cubic Laves phase ThMg₂ was studied in r2SCAN, where its shear modulus equals 21 GPa and its Young's modulus equals 55 GPa.